BN in the cubic F-43m structure with 3.12% of the B atoms replaced by Mg (2.7×10²¹ cm⁻³), periodic charge-neutral doping, pristine r2SCAN lattice constants, SOC not included | r2SCAN (remark: not checked against measurements; its carriers are neither clearly free nor bound; the valence band edge is ill-defined) | calculated mean height above the valence band edge of the minority-spin impurity band in the forbidden gap 0.16 eV | calculated lower edge of the minority-spin impurity band in the gap relative to the VBM 0.05 eV | calculated in-gap IB maximum, E_max − Ev (minority spin) 0.34 eV | occupancy of the minority-spin in-gap impurity band 53 % | Mg contribution to the minority-spin impurity band in the band gap 5 % | contribution of the atoms neighboring Mg to the minority-spin in-gap impurity band 41 %
P-4m2 InAlP₂ doped with 6.8×10^20 cm^-3 O on P sites (3.12% substitution), ordered alloy phase, periodic dopants in the neutral charge state, undoped r2SCAN lattice vectors, spin-orbit effects omitted | LAK on r2SCAN geometries (remark: not checked against measurements) | calculated mean height above the valence band edge of the minority-spin impurity band in the forbidden gap 1.47 eV | calculated lower edge of the minority-spin impurity band in the gap relative to the VBM 1.35 eV | calculated in-gap IB maximum, E_max − Ev (minority spin) 1.51 eV | occupancy of the minority-spin in-gap impurity band 0.0 % | O contribution to the minority-spin impurity band in the band gap 11 % | contribution of the atoms neighboring O to the minority-spin in-gap impurity band 44 %